Calculated properties

According to r²SCAN+rVV10, h-BN-like Al0.75Sc0.25N with 6.25% Si and 2.08% compensating vacancies on the cation sublattice, constrained to be planar (+2% biaxial strain relative to the wurtzite phase's (0001) plane, one Al32Sc12Si3N48 SQS cell) (remark: not checked against measurements) has an energy difference from the wurtzite film, E − E_film(wurtzite) of 170.3 meV per formula unit.

At the HSE06 on r²SCAN+rVV10 geometries level, AlN with dual cation substitution by Ca (8.33%) and Zr (8.33%) in the layered-hexagonal (h-BN-type) phase, layers held planar (+1% biaxial strain relative to the wurtzite phase's (0001) plane, one Al40Ca4Zr4N48 SQS cell) (remark: not checked against measurements) shows an energy difference from the wurtzite film, E − E_film(wurtzite) of 293.3 meV per formula unit.

At the r²SCAN+rVV10 level, Be-doped layered hexagonal ZnO (25% of cation sites, layers held flat) (+1% biaxial strain relative to the wurtzite phase's (0001) plane, one Zn36Be12O48 SQS cell) (remark: not checked against measurements) shows an energy difference from the wurtzite film, E − E_film(wurtzite) of 206.1 meV per formula unit.

At the r²SCAN+rVV10 level, GaN with dual cation substitution by Zn (8.33%) and Si (8.33%) in the layered-hexagonal (h-BN-type) phase, layers held planar (0% biaxial strain relative to the wurtzite phase's (0001) plane, one Ga40Zn4Si4N48 SQS cell) (remark: not checked against measurements) shows an energy difference from the wurtzite film, E − E_film(wurtzite) of 553.4 meV per formula unit.